Computed values

## monoclinic PbSnS2(010) slab in C2/m, 8.2 Å film
r2SCAN+SOC results
remark: doubtful: the cells may differ in a second way, such as a distortion that only some of them made, so their differences needn't come from the stated change
calculated band gap: 1.06 eV
experimental value: bulk PbSnS2 (Pnma): optical gap = 1.05 eV

## orthorhombic Sr4Zn3Ge in Pmm2, point defect V_Zn^0 (site 1 of 3), 32-atom cell, from the pure elements
HSE06 hybrid DFT results
remark: doubtful: it includes the strain energy of another functional's geometry
formation energy: 0.57 eV

## cubic V4AgTe8(001) slab in F-43m, 5.4 Å film
DFT-LDA results
density of states within about 0.2 eV of the Fermi level: 0.922 states/eV per atom
spin polarisation near the Fermi level: 58.41 %
largest spin moment on one atom: 1.509 μB

## orthorhombic GeS in Amm2
r2SCAN-L results
density of states within about 0.4 eV of the Fermi level: 0.065 states/eV per atom

## tetragonal AgCd2AlS4(100) slab in I-42m, 11.5 Å film
HSE06 hybrid DFT results
mean distance to the nearest neighbour: 2.332 Å
distance between the film's outermost nuclei: 11.79 Å
shortest distance between two atoms: 2.192 Å

## orthorhombic Ta6W5Al in Immm
r2SCAN meta-GGA results
volume: 16.8 Å³/atom

## rhombohedral ZnInAsSe(11-20) slab in R3m, 12.5 Å film
DFT (PBEsol) results
ionization potential: 5.21 eV

## tetragonal Ti4CoCu3(100) slab in I4mm, 8.6 Å film
DFT-LDA results
work function: 4.38 eV